formula & symmetry & method & result \\
\hline
BaLaFe2O5 & P4/mmm & PBEsol+DMFT & largest persistent d-electron local moment in the paramagnet 4.239 μB; max. instantaneous d moment 4.301 μB \\
tetragonal NiAu3 & I4/mmm & PBEsol+DMFT & largest persistent d-electron local moment in the paramagnet 0.519 μB; max. instantaneous d moment 1.010 μB; quasiparticle mass enhancement 1/Z 2.441 \\